Simulation summary

formula & case & method & remark & result \\
\hline
Si(111), with one H on each top Si atom, then modified (H replaced by Cl: 7.8 per nm²) & recoil ejection of SiCl from the surface, kick along the outward normal to the group SiCl as a whole, which has 3 Si-Si bonds to the surface and whose Si lies 2.06 Å below the highest atom, 1.15 nm² cell at 0 K & HSE06 on r²SCAN geometries & the same calculation in r2SCAN missed its lab check on differences between elements' cohesive energies & frozen-fragment dissociation energy for loss of neutral SiCl 6.22 eV \\
short-circuited Pt(111)/wurtzite Al$_{0.67}$Sc$_{0.33}$N(0001)/Pt(111) capacitor & 8 cation planes thick, ordered alloy with zigzag chains of the rarer cation, fcc Pt strained to fit the film, abrupt single-domain model, with 1/3 H added for each outermost cation at its top interface, polarized away from the top interface & LDA on r²SCAN+rVV10 geometries & not checked against measurements; includes any change in the interface's reconstruction & energy change from the stoichiometric interface (relative to H2 at 0 K, uncorrected) -0.71 eV per H added \\